DFT results

DFT-PBE predicts that a neutral vacancy on the lutetium sublattice (VLu) in RbLuO2 (space group R-3m, #166) (28-atom cell) has a net spin magnetic moment per cell of 3 Bohr magnetons and a highest spin magnetic moment among all atomic sites of 0.240 Bohr magnetons. DFT-PBE predicts that a neutral hydrogen interstitial defect (H(i)) in calcite-type FeBO3 (40-atom cell) (remark: doubtful) has a net spin magnetic moment per cell of 0.114 Bohr magnetons and a highest spin magnetic moment among all atomic sites of 3.864 Bohr magnetons. DFT (LDA) gives substitutional lead on the scandium site (PbSc) in ScIn2AlO6 (space group R3, #146) (1 in 4) (remark: doubtful) a net spin magnetic moment per cell of 0.926 Bohr magnetons. PBE+D3(BJ) gives substitutional selenium on the chlorine site (SeCl) in alpha-BeCl2 (space group Ibam, #72) (5% Se) a net spin magnetic moment per cell of 1.001 Bohr magnetons and a highest spin magnetic moment among all atomic sites of 0.518 Bohr magnetons. DFT-PBEsol gives Al substituting for Si (site 2 of 3) in SiO2 (space group C2) (1 in 8) a net spin magnetic moment per cell of 1 Bohr magnetons and a highest spin magnetic moment among all atomic sites of 0.129 Bohr magnetons. DFT-PBE predicts that a neutral antimony antisite on the gold site (SbAu) in K4AgAuSb2 (space group C2/m, #12) (32-atom cell) (remark: doubtful: the moment doesn't fit the electron count, so bands are partly filled on this k-mesh) has a net spin magnetic moment per cell of 0.500 Bohr magnetons and a highest spin magnetic moment among all atomic sites of 0.074 Bohr magnetons. PBE+D3 predicts that a neutral vacancy on the germanium sublattice (VGe) (site 1 of 2) in SiGe5N8 (space group I-4, #82) (28-atom cell) has a net spin magnetic moment per cell of 4 Bohr magnetons and a highest spin magnetic moment among all atomic sites of 0.705 Bohr magnetons. DFT-PBE gives a neutral chlorine antisite on the phosphorus site (ClP) in Cs4PCl (space group Pmc2_1, #26) (24-atom cell) (remark: doubtful: the moment doesn't fit the electron count, so bands are partly filled on this k-mesh) a net spin magnetic moment per cell of 1.234 Bohr magnetons and a highest spin magnetic moment among all atomic sites of 0.021 Bohr magnetons. DFT-r2SCAN predicts that Co substituting for Li in Li6MgCl8 (space group I4/mmm) (1 in 12) has a net spin magnetic moment per cell of 2 Bohr magnetons and a highest spin magnetic moment among all atomic sites of 1.882 Bohr magnetons. DFT-PBE predicts that a neutral vacancy on the magnesium sublattice (VMg) (site 1 of 3) in Mg6CdZnO8 (space group P4/mmm, #123) (32-atom cell) (remark: doubtful: the moment doesn't fit the electron count, so bands are partly filled on this k-mesh) has a net spin magnetic moment per cell of 1.377 Bohr magnetons and a highest spin magnetic moment among all atomic sites of 0.117 Bohr magnetons. PBE+D4 gives a neutral indium antisite on the sulfur site (InS) (site 1 of 2) in In4TeSeS2 (space group P3m1, #156) (32-atom cell) (remark: doubtful) a net spin magnetic moment per cell of 0.385 Bohr magnetons and a highest spin magnetic moment among all atomic sites of 0.049 Bohr magnetons. DFT-r2SCAN predicts that a neutral Bi-on-Te antisite (site 4 of 4) in a sheet of Bi2InSbS2Te4 (20-atom cell) has a net spin magnetic moment per cell of 1 Bohr magnetons and a highest spin magnetic moment among all atomic sites of 0.240 Bohr magnetons. DFT-PBEsol gives substitutional silicon on the gallium site (SiGa) in SrLaGaO4 (space group I4mm, #107) (1 in 5) (remark: doubtful) a net spin magnetic moment per cell of 0.108 Bohr magnetons and a highest spin magnetic moment among all atomic sites of 0.008 Bohr magnetons. DFT (LDA) predicts that C substituting for N (site 6 of 8) in Ge3Si3N8 (space group Pm) (1 in 16) has a net spin magnetic moment per cell of 1 Bohr magnetons and a highest spin magnetic moment among all atomic sites of 0.695 Bohr magnetons. rev-vdW-DF2 predicts that a neutral Te vacancy (site 2 of 4) in WMo3Te8 (space group P-6m2) (36-atom cell) has a net spin magnetic moment per cell of 1.972 Bohr magnetons and a highest spin magnetic moment among all atomic sites of 0.579 Bohr magnetons. DFT-PBE gives substitutional nickel on the zinc site (NiZn) (site 1 of 3) in CdZn5O6 (space group Pmm2, #25) (1 in 10) a net spin magnetic moment per cell of 2.063 Bohr magnetons and a highest spin magnetic moment among all atomic sites of 1.564 Bohr magnetons. DFT-PBEsol predicts that substitutional nitrogen on the oxygen site (NO) (site 2 of 3) in WO3 (space group P2_1/c, #14) (4.17% N) has a net spin magnetic moment per cell of 1 Bohr magnetons and a highest spin magnetic moment among all atomic sites of 0.243 Bohr magnetons. DFT (LDA) predicts that a neutral hydrogen interstitial defect (H(i)) in GeSi2N4 (space group P2_1/m, #11) (28-atom cell) (remark: doubtful: the moment doesn't fit the electron count, so bands are partly filled on this k-mesh) has a net spin magnetic moment per cell of 0.664 Bohr magnetons and a highest spin magnetic moment among all atomic sites of 0.224 Bohr magnetons. DFT-r2SCAN gives a neutral vacancy on the scandium sublattice (VSc) (site 2 of 3) in Sc3InGa2N6 (space group Cm, #8) (24-atom cell) a net spin magnetic moment per cell of 3 Bohr magnetons and a highest spin magnetic moment among all atomic sites of 0.529 Bohr magnetons. DFT-PBEsol predicts that a neutral vacancy on the aluminum sublattice (VAl) (site 1 of 3) in InAl3N4 (space group P3m1, #156) (32-atom cell) (remark: doubtful: the moment doesn't fit the electron count, so bands are partly filled on this k-mesh) has a net spin magnetic moment per cell of 1.357 Bohr magnetons and a highest spin magnetic moment among all atomic sites of 0.400 Bohr magnetons. DFT (LDA) predicts that substitutional gallium on the tin site (GaSn) (site 1 of 2) in HfTiSn2S8 (space group P3m1, #156) (1 in 6) (remark: doubtful) has a net spin magnetic moment per cell of 0.000 Bohr magnetons and a highest spin magnetic moment among all atomic sites of 0.000 Bohr magnetons. DFT (LDA) gives substitutional antimony on the selenium site (SbSe) in 1T-HfSe2 (1 in 18) (remark: doubtful) a net spin magnetic moment per cell of 0.001 Bohr magnetons and a highest spin magnetic moment among all atomic sites of 0.000 Bohr magnetons. DFT-PBEsol predicts that substitutional cadmium on the gallium site (CdGa) (site 1 of 2) in InGa2AlO6 (space group Cm, #8) (1 in 6) has a net spin magnetic moment per cell of 1 Bohr magnetons and a highest spin magnetic moment among all atomic sites of 0.160 Bohr magnetons. DFT-HSE06 gives substitutional iron on the molybdenum site (FeMo) in a sheet of MoSe2 (25% Fe) a net spin magnetic moment per cell of 2 Bohr magnetons and a highest spin magnetic moment among all atomic sites of 3.220 Bohr magnetons.